We ran PBEsol ΔSCF on r2SCAN+rVV10 geometries on a C atom (bonded to 2 C and Si) of intact adsorbed SiPh(OMe)3 on a-Al₂O₃ (7.2 OH/nm²) (θ = 0.45 nm⁻²) (remark: its lab check passed, but had no case like this; one small patch, and a learned potential made the glass; the surface is metastable, as it has a lower form) and found that its core-level C 1s binding energy (from the vacuum level of the adsorbate-free surface, calibrated to one measured line) is 289.91 eV.